Relaxed structures from a DFT study of atomic I adsorbed on Ni/Si-terminated NiSi(111) precovered with 1.3 iPr-amd per nm²

They can include metastable forms and reference structures, such as a clean host or a free molecule. Learned potentials proposed many of the starting structures, and made any amorphous part.

A slab (C16H34IN4Ni56Si64), relaxed in rev-vdW-DF2 with the first 68 atoms held:
175
Lattice="12.7812 0 0 -2.3901 12.0786 0 0 0 27.5" pbc="T T F"
Si 12.391 1.375 6
Si 5.402 4.395 6
Si 11.195 7.415 6
Si 4.207 10.434 6
Ni 7.761 0.351 6.214
Ni 0.773 3.371 6.214
Ni 6.566 6.391 6.214
Ni -0.422 9.41 6.214
Si 2.795 2.331 6.349
Si 8.588 5.351 6.349
Si 1.6 8.37 6.349
Si 7.393 11.39 6.349
Si 8.068 2.721 6.425
Si 1.08 5.741 6.425
Si 6.873 8.76 6.425
Si -0.115 11.78 6.425
Ni 10.09 1.681 6.56
Ni 3.102 4.701 6.56
Ni 8.895 7.721 6.56
Ni 1.907 10.74 6.56
Si 5.46 0.657 6.774
Si 11.253 3.677 6.774
Si 4.265 6.697 6.774
Si 10.058 9.716 6.774
Ni 4.741 2.824 7.511
Ni 10.534 5.844 7.511
Ni 3.546 8.863 7.511
Ni 9.339 11.883 7.511
Ni 1.213 1.257 7.78
Ni 7.007 4.277 7.78
Ni 0.018 7.296 7.78
Ni 5.811 10.316 7.78
Si 7.483 0.404 8.517
Si 0.494 3.424 8.517
Si 6.288 6.443 8.517
Si -0.701 9.463 8.517
Ni 8.646 2.4 8.731
Ni 1.658 5.42 8.731
Ni 7.451 8.439 8.731
Ni 0.463 11.459 8.731
Si 10.668 1.36 8.866
Si 3.16 1.75 8.942
Si 3.68 4.379 8.866
Si 8.953 4.77 8.942
Si 9.473 7.399 8.866
Si 1.965 7.789 8.942
Si 2.485 10.419 8.866
Si 7.758 10.809 8.942
Ni 5.182 0.71 9.077
Ni 10.975 3.73 9.077
Ni 3.987 6.749 9.077
Ni 9.78 9.769 9.077
Si 6.345 2.706 9.291
Si -0.643 5.725 9.291
Si 5.15 8.745 9.291
Si -1.838 11.765 9.291
Ni -0.167 1.853 10.028
Ni 5.627 4.873 10.028
Ni -1.362 7.892 10.028
Ni 4.432 10.912 10.028
Ni 9.087 0.286 10.296
Ni 2.099 3.305 10.296
Ni 7.892 6.325 10.296
Ni 0.903 9.345 10.296
Si 8.368 2.453 11.033
Si 1.38 5.472 11.033
Si 7.173 8.492 11.033
Si 0.185 11.512 11.033
Ni 3.74 1.444 11.247
Ni 9.524 4.443 11.219
Ni 2.534 7.467 11.204
Ni 8.32 10.501 11.281
Si 5.758 0.373 11.404
Si 11.546 3.392 11.408
Si 4.546 6.401 11.399
Si 10.344 9.449 11.404
Si 11.033 0.773 11.478
Si 4.047 3.802 11.453
Si 9.812 6.833 11.471
Ni 4.842 8.77 11.531
Si 2.832 9.84 11.46
Ni 6.064 2.737 11.584
Ni -0.935 5.766 11.57
Ni -2.119 11.8 11.571
Si 1.449 1.717 11.737
Si 7.234 4.744 11.787
Si 0.248 7.773 11.773
Si 6.026 10.772 11.873
Ni 6.49 6.926 12.508
Ni 7.694 0.898 12.608
Ni 0.7 3.923 12.557
Ni -0.586 9.987 12.731
Ni 9.947 2.338 12.834
Ni 2.965 5.364 12.81
Ni 1.732 11.377 12.839
Ni 8.756 8.39 12.911
Si 3.376 1.38 13.612
Si 9.186 4.394 13.585
Si 2.232 7.394 13.603
Ni 11.561 0.483 13.741
Ni 4.503 3.471 13.68
Ni 10.291 6.482 13.669
Ni 3.339 9.503 13.666
Si 8.099 10.488 13.67
Si 5.315 8.418 13.836
Ni 1.05 1.673 13.901
Ni -0.118 7.606 13.936
Si 3.687 11.886 13.924
Si 6.43 2.359 13.957
Si 11.888 2.863 13.986
Ni 6.828 4.631 13.979
Si -0.569 5.353 13.952
Si 4.894 5.863 14.009
Si 10.676 8.808 14.114
Si 2.299 3.625 14.215
Si 8.053 6.546 14.223
Ni 5.723 10.759 14.159
Si -1.647 11.488 14.17
Si 9.333 0.637 14.285
Si 1.138 9.537 14.27
H 9.358 2.908 15.664
H 9.859 7.17 15.913
N 9.012 0.941 16.049
H 1.29 1.146 16.036
N 10.769 8.989 15.973
H 4.165 9.48 15.993
N -1.242 11.193 15.987
H 3.617 0.185 16.11
N 5.523 10.986 16.144
C 9.265 2.31 16.587
H 6.232 8.386 16.64
C -1.41 10.011 16.599
H 11.415 2.049 16.717
I 1.909 4.33 16.66
C 10.276 7.795 16.726
C 1.544 0.335 16.754
H -0.548 6.817 16.804
C 4.726 9.935 16.83
C 6.03 12.024 16.776
H 7.126 2.65 16.897
C 3.044 0.47 17.007
H 8.39 8.799 17.054
H 3.273 1.522 17.241
C 10.598 2.473 17.316
H 8.167 4.024 17.288
C 8.089 2.928 17.352
C 11.311 6.889 17.4
C 5.572 8.808 17.413
H 3.2 11.377 17.407
H 10.809 3.546 17.45
H 10.885 5.874 17.453
C 9.09 8.164 17.613
H 12.426 0.282 17.816
H 4.912 7.998 17.763
H -0.029 8.985 17.818
H 2.828 9.686 17.803
C 3.633 10.438 17.781
H 1.006 11.931 17.845
H 8.556 7.248 17.912
C 0.68 0.607 17.991
C -0.797 9.761 17.951
H 0.673 1.691 18.176
C 8.419 0.048 18.283
H 10.613 2.006 18.312
H 6.196 9.131 18.261
H 8.077 2.656 18.416
H -1.216 7.191 18.425
H -0.31 10.643 18.355
H 9.383 8.694 18.532
H 9.263 0.652 18.627
H 7.494 0.507 18.657
H -1.525 9.396 18.683
H 6.117 11.131 18.727
H 3.972 10.591 18.815
H 1.049 0.121 18.904

A slab (C16H34IN4Ni56Si64), relaxed in rev-vdW-DF2 with the first 68 atoms held:
175
Lattice="12.7812 0 0 -2.3901 12.0786 0 0 0 27.5" pbc="T T F"
Si 12.391 1.375 6
Si 5.402 4.395 6
Si 11.195 7.415 6
Si 4.207 10.434 6
Ni 7.761 0.351 6.214
Ni 0.773 3.371 6.214
Ni 6.566 6.391 6.214
Ni -0.422 9.41 6.214
Si 2.795 2.331 6.349
Si 8.588 5.351 6.349
Si 1.6 8.37 6.349
Si 7.393 11.39 6.349
Si 8.068 2.721 6.425
Si 1.08 5.741 6.425
Si 6.873 8.76 6.425
Si -0.115 11.78 6.425
Ni 10.09 1.681 6.56
Ni 3.102 4.701 6.56
Ni 8.895 7.721 6.56
Ni 1.907 10.74 6.56
Si 5.46 0.657 6.774
Si 11.253 3.677 6.774
Si 4.265 6.697 6.774
Si 10.058 9.716 6.774
Ni 4.741 2.824 7.511
Ni 10.534 5.844 7.511
Ni 3.546 8.863 7.511
Ni 9.339 11.883 7.511
Ni 1.213 1.257 7.78
Ni 7.007 4.277 7.78
Ni 0.018 7.296 7.78
Ni 5.811 10.316 7.78
Si 7.483 0.404 8.517
Si 0.494 3.424 8.517
Si 6.288 6.443 8.517
Si -0.701 9.463 8.517
Ni 8.646 2.4 8.731
Ni 1.658 5.42 8.731
Ni 7.451 8.439 8.731
Ni 0.463 11.459 8.731
Si 10.668 1.36 8.866
Si 3.16 1.75 8.942
Si 3.68 4.379 8.866
Si 8.953 4.77 8.942
Si 9.473 7.399 8.866
Si 1.965 7.789 8.942
Si 2.485 10.419 8.866
Si 7.758 10.809 8.942
Ni 5.182 0.71 9.077
Ni 10.975 3.73 9.077
Ni 3.987 6.749 9.077
Ni 9.78 9.769 9.077
Si 6.345 2.706 9.291
Si -0.643 5.725 9.291
Si 5.15 8.745 9.291
Si -1.838 11.765 9.291
Ni -0.167 1.853 10.028
Ni 5.627 4.873 10.028
Ni -1.362 7.892 10.028
Ni 4.432 10.912 10.028
Ni 9.087 0.286 10.296
Ni 2.099 3.305 10.296
Ni 7.892 6.325 10.296
Ni 0.903 9.345 10.296
Si 8.368 2.453 11.033
Si 1.38 5.472 11.033
Si 7.173 8.492 11.033
Si 0.185 11.512 11.033
Ni 3.741 1.432 11.248
Ni 9.519 4.446 11.223
Ni 2.541 7.475 11.223
Ni 8.31 10.502 11.262
Si 5.76 0.363 11.432
Si 11.545 3.386 11.411
Si 4.051 3.795 11.445
Si 4.563 6.406 11.404
Si 10.326 9.446 11.4
Si 11.031 0.771 11.467
Si 9.808 6.828 11.462
Ni 4.828 8.773 11.54
Si 2.833 9.855 11.47
Ni 6.067 2.729 11.573
Ni -0.943 5.749 11.561
Ni -2.118 11.799 11.578
Si 1.454 1.719 11.731
Si 7.218 4.752 11.791
Si 0.257 7.74 11.78
Si 6.024 10.775 11.903
Ni 7.696 0.899 12.631
Ni 0.705 3.91 12.551
Ni 6.488 6.95 12.554
Ni -0.543 9.97 12.598
Ni 9.938 2.347 12.814
Ni 2.978 5.358 12.806
Ni 8.743 8.378 12.894
Ni 1.731 11.388 12.883
Si 3.384 1.387 13.623
Si 9.172 4.386 13.583
Si 2.231 7.378 13.59
Si 8.079 10.48 13.649
Ni 11.6 0.458 13.686
Ni 4.533 3.477 13.657
Ni 10.286 6.459 13.669
Ni 3.242 9.494 13.725
Si 5.262 8.472 13.837
Ni 1.069 1.726 13.9
Si 6.455 2.38 13.945
Si -0.616 5.267 13.944
Si 10.75 8.754 13.923
Si 11.876 2.824 13.99
Ni 6.83 4.66 13.986
Si 4.89 5.871 14.012
Ni -0.1 7.474 13.979
Si 3.694 11.873 13.98
Si -1.45 11.589 14.072
Si 2.343 3.626 14.207
Si 1.001 9.522 14.244
Ni 5.739 10.782 14.211
Si 9.376 0.67 14.271
Si 8.09 6.554 14.258
H 9.003 2.969 15.645
N -0.018 8.827 15.638
C -1.428 9.45 15.665
N -1.332 10.891 15.678
N 9.154 0.977 16.036
H 7.273 8.572 16.206
N 5.929 10.909 16.235
H 2.957 0.83 16.349
H 2.433 7.523 16.346
H 4.875 9.169 16.312
H 10.112 7.875 16.534
H 0.41 1.396 16.568
C 9.116 2.374 16.567
H 0.281 6.243 16.627
H 9.484 9.531 16.645
H 11.29 2.597 16.672
I 2.246 4.038 16.712
C 10.395 8.92 16.729
H 2.487 9.273 16.693
H 1.131 11.287 16.828
C 6.45 11.969 16.812
H 6.97 2.22 16.938
C 2.034 8.318 16.997
C 0.513 8.364 16.96
C 5.576 9.681 16.992
C -1.036 11.558 16.968
C 2.793 0.002 17.055
H 12.089 0.158 17.212
C 10.394 2.894 17.234
H 10.359 3.996 17.24
C 6.766 8.738 17.17
C 0.329 0.564 17.282
C 7.866 2.662 17.4
H 7.709 3.751 17.443
C -0.028 6.993 17.368
H -1.117 6.955 17.456
H 6.415 7.76 17.537
H 0.19 9.117 17.703
H -1.143 10.781 17.742
H 10.759 8.99 17.766
H 7.506 9.125 17.887
H 2.349 8.09 18.025
H 2.998 0.386 18.068
H 4.023 10.66 18.188
H 0.491 0.972 18.293
H 10.512 2.567 18.278
H 0.405 6.704 18.338
C 4.795 9.882 18.298
C 6.813 12.034 18.277
H 9.945 0.738 18.447
H 7.952 2.297 18.434
H 4.289 8.937 18.534
H 7.25 11.082 18.598
H 8.331 0.158 18.912
H 5.426 10.128 19.16

A slab (C16H34IN4Ni56Si64), relaxed in rev-vdW-DF2 with the first 68 atoms held:
175
Lattice="12.7812 0 0 -2.3901 12.0786 0 0 0 27.5" pbc="T T F"
Si 12.391 1.375 6
Si 5.402 4.395 6
Si 11.195 7.415 6
Si 4.207 10.434 6
Ni 7.761 0.351 6.214
Ni 0.773 3.371 6.214
Ni 6.566 6.391 6.214
Ni -0.422 9.41 6.214
Si 2.795 2.331 6.349
Si 8.588 5.351 6.349
Si 1.6 8.37 6.349
Si 7.393 11.39 6.349
Si 8.068 2.721 6.425
Si 1.08 5.741 6.425
Si 6.873 8.76 6.425
Si -0.115 11.78 6.425
Ni 10.09 1.681 6.56
Ni 3.102 4.701 6.56
Ni 8.895 7.721 6.56
Ni 1.907 10.74 6.56
Si 5.46 0.657 6.774
Si 11.253 3.677 6.774
Si 4.265 6.697 6.774
Si 10.058 9.716 6.774
Ni 4.741 2.824 7.511
Ni 10.534 5.844 7.511
Ni 3.546 8.863 7.511
Ni 9.339 11.883 7.511
Ni 1.213 1.257 7.78
Ni 7.007 4.277 7.78
Ni 0.018 7.296 7.78
Ni 5.811 10.316 7.78
Si 7.483 0.404 8.517
Si 0.494 3.424 8.517
Si 6.288 6.443 8.517
Si -0.701 9.463 8.517
Ni 8.646 2.4 8.731
Ni 1.658 5.42 8.731
Ni 7.451 8.439 8.731
Ni 0.463 11.459 8.731
Si 10.668 1.36 8.866
Si 3.16 1.75 8.942
Si 3.68 4.379 8.866
Si 8.953 4.77 8.942
Si 9.473 7.399 8.866
Si 1.965 7.789 8.942
Si 2.485 10.419 8.866
Si 7.758 10.809 8.942
Ni 5.182 0.71 9.077
Ni 10.975 3.73 9.077
Ni 3.987 6.749 9.077
Ni 9.78 9.769 9.077
Si 6.345 2.706 9.291
Si -0.643 5.725 9.291
Si 5.15 8.745 9.291
Si -1.838 11.765 9.291
Ni -0.167 1.853 10.028
Ni 5.627 4.873 10.028
Ni -1.362 7.892 10.028
Ni 4.432 10.912 10.028
Ni 9.087 0.286 10.296
Ni 2.099 3.305 10.296
Ni 7.892 6.325 10.296
Ni 0.903 9.345 10.296
Si 8.368 2.453 11.033
Si 1.38 5.472 11.033
Si 7.173 8.492 11.033
Si 0.185 11.512 11.033
Ni 3.735 1.415 11.213
Ni 9.517 4.453 11.229
Ni 8.32 10.497 11.241
Ni 2.507 7.483 11.257
Si 5.777 0.379 11.405
Si 11.549 3.391 11.4
Si 4.529 6.401 11.399
Si 9.825 6.846 11.436
Si 10.369 9.453 11.408
Si 2.84 9.852 11.445
Si 11.024 0.786 11.469
Si 4.018 3.795 11.487
Ni -0.961 5.755 11.535
Ni 4.841 8.761 11.549
Ni 6.04 2.733 11.554
Ni -2.124 11.81 11.596
Si 1.446 1.729 11.792
Si 7.221 4.73 11.795
Si 0.216 7.765 11.877
Si 6.02 10.776 11.881
Ni 0.72 3.911 12.519
Ni 7.71 0.918 12.597
Ni 6.474 6.935 12.565
Ni -0.484 9.977 12.62
Ni 9.961 2.383 12.83
Ni 8.756 8.425 12.841
Ni 1.782 11.426 12.831
Ni 2.919 5.365 12.852
Si 3.422 1.408 13.585
Si 9.235 4.417 13.59
Si 2.266 7.469 13.642
Si 8.081 10.529 13.602
Ni 11.512 0.524 13.714
Ni 4.498 3.509 13.713
Ni 10.348 6.521 13.651
Ni 3.348 9.552 13.671
Si -0.462 5.429 13.821
Si 6.415 2.377 13.916
Si 5.274 8.445 13.871
Ni 1.067 1.64 13.989
Si 11.924 2.889 14.007
Ni 6.847 4.671 14.005
Si 4.854 5.873 13.966
Si 10.696 8.906 13.99
Si -1.744 11.448 13.984
Si 3.755 11.9 13.962
Si 8.155 6.606 14.11
Ni -0.053 7.772 14.182
Ni 5.792 10.775 14.192
Si 9.298 0.743 14.275
Si 2.285 3.56 14.291
Si 1.151 9.738 14.281
H 1.332 11.983 15.691
H 8.734 3.01 15.781
N 9.011 1.001 16.044
H 6.618 8.796 15.964
H -1.156 6.231 16.14
N 0.932 10.023 16.056
N -0.04 7.933 16.19
N 6.329 10.807 16.173
H 1.182 5.545 16.454
I 7.342 5.884 16.499
C 1.253 11.37 16.606
C 8.869 2.347 16.652
H 3.402 11.006 16.684
H 6.703 2.48 16.792
H 11.026 2.634 16.789
C 0.457 8.982 16.807
C 6.631 9.504 16.812
H 8.769 9.938 16.781
C 6.619 11.933 16.786
C -0.568 6.75 16.915
H -0.854 11.827 16.928
H 4.559 8.981 17.173
C 0.547 5.784 17.322
C 2.62 11.488 17.289
H 5.265 0.476 17.379
H 2.663 1.014 17.449
C 10.121 2.873 17.369
H 10.045 3.97 17.437
H 8.34 8.324 17.38
C 8.045 9.381 17.4
C 0.117 12.003 17.416
C 7.572 2.45 17.468
H 0.109 4.842 17.689
C 5.502 9.044 17.738
H 10.562 7.892 17.768
C 11.197 7.033 18.031
H 7.571 3.374 18.062
H 1.196 6.19 18.114
H 10.537 6.158 18.128
H 5.73 8.041 18.128
H 7.424 1.608 18.156
C 7.047 12.01 18.231
C 0.557 9.066 18.311
H 2.651 11.057 18.301
H 8.147 12.031 18.28
H 10.249 2.484 18.389
H 8.134 9.719 18.44
H 0.071 11.641 18.452
H 5.344 9.72 18.592
H 1.338 9.764 18.614
H 9.077 0.845 18.706
H 0.798 8.086 18.73
H -0.393 9.399 18.751
H 6.686 11.16 18.812
H -1.134 7.214 19.016

A slab (C16H34IN4Ni56Si64), relaxed in rev-vdW-DF2 with the first 68 atoms held:
175
Lattice="12.7812 0 0 -2.3901 12.0786 0 0 0 27.5" pbc="T T F"
Si 12.391 1.375 6
Si 5.402 4.395 6
Si 11.195 7.415 6
Si 4.207 10.434 6
Ni 7.761 0.351 6.214
Ni 0.773 3.371 6.214
Ni 6.566 6.391 6.214
Ni -0.422 9.41 6.214
Si 2.795 2.331 6.349
Si 8.588 5.351 6.349
Si 1.6 8.37 6.349
Si 7.393 11.39 6.349
Si 8.068 2.721 6.425
Si 1.08 5.741 6.425
Si 6.873 8.76 6.425
Si -0.115 11.78 6.425
Ni 10.09 1.681 6.56
Ni 3.102 4.701 6.56
Ni 8.895 7.721 6.56
Ni 1.907 10.74 6.56
Si 5.46 0.657 6.774
Si 11.253 3.677 6.774
Si 4.265 6.697 6.774
Si 10.058 9.716 6.774
Ni 4.741 2.824 7.511
Ni 10.534 5.844 7.511
Ni 3.546 8.863 7.511
Ni 9.339 11.883 7.511
Ni 1.213 1.257 7.78
Ni 7.007 4.277 7.78
Ni 0.018 7.296 7.78
Ni 5.811 10.316 7.78
Si 7.483 0.404 8.517
Si 0.494 3.424 8.517
Si 6.288 6.443 8.517
Si -0.701 9.463 8.517
Ni 8.646 2.4 8.731
Ni 1.658 5.42 8.731
Ni 7.451 8.439 8.731
Ni 0.463 11.459 8.731
Si 10.668 1.36 8.866
Si 3.16 1.75 8.942
Si 3.68 4.379 8.866
Si 8.953 4.77 8.942
Si 9.473 7.399 8.866
Si 1.965 7.789 8.942
Si 2.485 10.419 8.866
Si 7.758 10.809 8.942
Ni 5.182 0.71 9.077
Ni 10.975 3.73 9.077
Ni 3.987 6.749 9.077
Ni 9.78 9.769 9.077
Si 6.345 2.706 9.291
Si -0.643 5.725 9.291
Si 5.15 8.745 9.291
Si -1.838 11.765 9.291
Ni -0.167 1.853 10.028
Ni 5.627 4.873 10.028
Ni -1.362 7.892 10.028
Ni 4.432 10.912 10.028
Ni 9.087 0.286 10.296
Ni 2.099 3.305 10.296
Ni 7.892 6.325 10.296
Ni 0.903 9.345 10.296
Si 8.368 2.453 11.033
Si 1.38 5.472 11.033
Si 7.173 8.492 11.033
Si 0.185 11.512 11.033
Ni 9.524 4.442 11.213
Ni 2.535 7.466 11.202
Ni 3.742 1.443 11.251
Ni 8.317 10.502 11.287
Si 5.76 0.372 11.407
Si 11.549 3.396 11.407
Si 4.547 6.401 11.399
Si 10.343 9.451 11.402
Si 11.03 0.777 11.474
Si 4.046 3.803 11.45
Si 9.813 6.833 11.468
Ni 4.845 8.771 11.535
Si 2.834 9.838 11.463
Ni 6.062 2.737 11.576
Ni -0.934 5.768 11.57
Ni -2.122 11.804 11.574
Si 1.452 1.713 11.739
Si 7.231 4.746 11.783
Si 0.25 7.774 11.767
Si 6.02 10.776 11.89
Ni 6.486 6.932 12.515
Ni 7.695 0.901 12.611
Ni 0.704 3.916 12.556
Ni -0.585 9.989 12.723
Ni 9.948 2.349 12.828
Ni 2.964 5.363 12.811
Ni 1.74 11.379 12.839
Ni 8.757 8.389 12.905
Si 3.389 1.373 13.625
Si 9.186 4.404 13.572
Si 2.24 7.401 13.602
Ni 11.539 0.493 13.736
Ni 4.505 3.475 13.672
Ni 10.296 6.483 13.667
Ni 3.336 9.512 13.674
Si 8.098 10.494 13.672
Si 5.302 8.426 13.848
Ni 1.049 1.636 13.902
Si 6.431 2.369 13.937
Si -0.553 5.351 13.94
Ni -0.114 7.608 13.923
Si 3.694 11.885 13.939
Si 11.895 2.856 13.994
Ni 6.828 4.644 13.973
Si 4.891 5.866 14.009
Si 10.673 8.81 14.13
Si 2.301 3.6 14.207
Si 8.057 6.556 14.222
Ni 5.739 10.778 14.195
Si -1.726 11.433 14.187
Si 9.322 0.679 14.293
Si 1.125 9.54 14.257
H 9.143 2.994 15.617
H 10.289 6.942 15.818
H 1.275 1.109 15.985
N 10.716 8.925 16.005
N -1.43 11.172 16.036
N 9.001 1.012 16.052
H 3.475 0.077 16.198
H 5.025 9.043 16.194
N 5.703 10.969 16.21
C 9.077 2.416 16.555
H 3.079 10.437 16.594
I 1.996 4.294 16.66
C 10.52 7.602 16.679
C -1.671 10.017 16.675
C 1.394 0.323 16.764
H 6.901 2.436 16.819
H 11.242 2.496 16.752
H -0.09 7.34 16.804
C 6.141 12.054 16.812
H 8.392 7.83 16.971
C 5.129 9.824 16.964
C 2.885 0.319 17.097
H 7.696 3.996 17.069
H -1.034 5.887 17.142
C 7.797 2.913 17.245
C 10.347 2.761 17.333
C -1.002 6.977 17.3
H 3.18 1.324 17.438
C 3.703 10.113 17.44
H 10.373 3.849 17.505
C 9.276 7.536 17.556
H 12.219 0.521 17.701
H 3.261 9.19 17.849
H 7.078 9.281 17.772
C 0.487 0.781 17.91
H 9.124 6.493 17.879
H 0.768 11.675 17.881
H 0.554 1.877 17.979
C 6.018 9.198 18.046
H 5.778 8.126 18.124
C -1.518 9.949 18.171
H 3.659 10.889 18.219
C 8.631 0.086 18.314
H 10.408 2.264 18.312
H 7.795 2.754 18.334
H -0.907 7.14 18.384
H 9.332 8.162 18.457
H -1.36 8.929 18.512
H -0.678 10.557 18.511
H 8.768 1.114 18.641
H 10.352 10.332 18.653
H 7.119 11.591 18.651
H 5.36 11.756 18.817
H 0.769 0.373 18.889
H 5.878 9.64 19.042

A slab (C16H34N4Ni56Si64), relaxed in rev-vdW-DF2 with the first 68 atoms held:
174
Lattice="12.7812 0 0 -2.3901 12.0786 0 0 0 27.5" pbc="T T F"
Si 12.391 1.375 6
Si 5.402 4.395 6
Si 11.195 7.415 6
Si 4.207 10.434 6
Ni 7.761 0.351 6.214
Ni 0.773 3.371 6.214
Ni 6.566 6.391 6.214
Ni -0.422 9.41 6.214
Si 2.795 2.331 6.349
Si 8.588 5.351 6.349
Si 1.6 8.37 6.349
Si 7.393 11.39 6.349
Si 8.068 2.721 6.425
Si 1.08 5.741 6.425
Si 6.873 8.76 6.425
Si -0.115 11.78 6.425
Ni 10.09 1.681 6.56
Ni 3.102 4.701 6.56
Ni 8.895 7.721 6.56
Ni 1.907 10.74 6.56
Si 5.46 0.657 6.774
Si 11.253 3.677 6.774
Si 4.265 6.697 6.774
Si 10.058 9.716 6.774
Ni 4.741 2.824 7.511
Ni 10.534 5.844 7.511
Ni 3.546 8.863 7.511
Ni 9.339 11.883 7.511
Ni 1.213 1.257 7.78
Ni 7.007 4.277 7.78
Ni 0.018 7.296 7.78
Ni 5.811 10.316 7.78
Si 7.483 0.404 8.517
Si 0.494 3.424 8.517
Si 6.288 6.443 8.517
Si -0.701 9.463 8.517
Ni 8.646 2.4 8.731
Ni 1.658 5.42 8.731
Ni 7.451 8.439 8.731
Ni 0.463 11.459 8.731
Si 10.668 1.36 8.866
Si 3.16 1.75 8.942
Si 3.68 4.379 8.866
Si 8.953 4.77 8.942
Si 9.473 7.399 8.866
Si 1.965 7.789 8.942
Si 2.485 10.419 8.866
Si 7.758 10.809 8.942
Ni 5.182 0.71 9.077
Ni 10.975 3.73 9.077
Ni 3.987 6.749 9.077
Ni 9.78 9.769 9.077
Si 6.345 2.706 9.291
Si -0.643 5.725 9.291
Si 5.15 8.745 9.291
Si -1.838 11.765 9.291
Ni -0.167 1.853 10.028
Ni 5.627 4.873 10.028
Ni -1.362 7.892 10.028
Ni 4.432 10.912 10.028
Ni 9.087 0.286 10.296
Ni 2.099 3.305 10.296
Ni 7.892 6.325 10.296
Ni 0.903 9.345 10.296
Si 8.368 2.453 11.033
Si 1.38 5.472 11.033
Si 7.173 8.492 11.033
Si 0.185 11.512 11.033
Ni 3.742 1.419 11.202
Ni 9.522 4.443 11.213
Ni 2.533 7.466 11.204
Ni 8.321 10.501 11.281
Si 5.764 0.375 11.398
Si 11.541 3.395 11.395
Si 4.538 6.392 11.405
Si 10.347 9.454 11.406
Si 11.033 0.772 11.479
Si 4.031 3.783 11.494
Si 9.812 6.834 11.474
Ni 4.842 8.768 11.532
Si 2.833 9.842 11.459
Ni 6.063 2.739 11.579
Ni -0.935 5.769 11.57
Ni -2.116 11.804 11.571
Si 1.451 1.73 11.75
Si 7.233 4.743 11.789
Si 0.247 7.776 11.777
Si 6.025 10.774 11.874
Ni 0.703 3.918 12.522
Ni 6.487 6.928 12.508
Ni 7.692 0.906 12.613
Ni -0.586 9.997 12.74
Ni 9.951 2.343 12.834
Ni 2.953 5.359 12.846
Ni 1.734 11.386 12.832
Ni 8.761 8.395 12.915
Si 3.406 1.402 13.568
Si 9.193 4.403 13.582
Si 2.244 7.415 13.599
Ni 11.565 0.491 13.74
Ni 4.507 3.501 13.726
Ni 10.303 6.489 13.673
Ni 3.344 9.519 13.665
Si 8.101 10.494 13.67
Si 5.318 8.431 13.835
Ni 1.063 1.689 13.915
Si -0.556 5.351 13.942
Ni -0.107 7.608 13.944
Si 3.684 11.9 13.922
Si 6.426 2.372 13.959
Si 11.903 2.872 13.976
Ni 6.834 4.644 13.984
Si 4.901 5.881 14.013
Si 10.686 8.813 14.118
Si 8.063 6.552 14.22
Ni 5.723 10.769 14.159
Si -1.631 11.511 14.169
Si 9.337 0.642 14.281
Si 2.287 3.587 14.268
Si 1.144 9.551 14.275
H 9.385 2.912 15.659
H 9.8 7.227 15.946
N 9.018 0.95 16.047
N 10.78 9.01 15.977
H 4.166 9.493 15.991
N -1.232 11.214 15.99
H 3.598 0.251 16.106
H 1.222 1.164 16.053
N 5.522 11 16.145
C 9.283 2.317 16.583
C -1.386 10.029 16.596
H 11.428 2.03 16.716
C 10.246 7.847 16.747
H 6.226 8.407 16.668
C 1.523 0.361 16.76
H -0.628 6.782 16.828
C 4.717 9.956 16.829
C 6.028 12.038 16.776
H 7.148 2.681 16.888
C 3.02 0.569 16.988
H 3.213 1.643 17.144
H 8.403 8.93 17.075
C 10.616 2.465 17.315
C 8.113 2.95 17.344
H 8.203 4.045 17.276
H 10.837 3.536 17.447
C 11.245 6.911 17.436
C 5.559 8.834 17.431
H 3.181 11.399 17.367
H 10.769 5.921 17.523
C 9.085 8.278 17.639
H 12.421 0.264 17.848
H 4.895 8.026 17.781
H -0.046 8.938 17.809
H 2.809 9.715 17.786
C 3.613 10.468 17.762
H 3.404 0.027 17.864
C -0.74 9.779 17.934
C 0.677 0.585 18.018
H 8.519 7.39 17.963
H 0.666 1.662 18.244
C 8.407 0.069 18.282
H 10.623 2 18.312
H 6.173 9.162 18.283
H -0.162 10.637 18.27
H 8.097 2.682 18.41
H -1.256 7.231 18.448
H 9.412 8.815 18.543
H 7.484 0.54 18.646
H 9.254 0.666 18.631
H -1.463 9.512 18.715
H 6.091 11.154 18.732
H 3.939 10.638 18.797
H 1.062 0.069 18.908
